[r2SCAN+rVV10 shifted to the HSE06 gap] rhombohedral Ca3SnBr8 [R-3m]: n_∞ = 1.92, electronic contribution to the dielectric constant = 3.70, real refractive index (589 nm) = 1.99, double refraction at long wavelengths = 0.061, birefringence at 589 nm = 0.068, Abbe number V_d = 19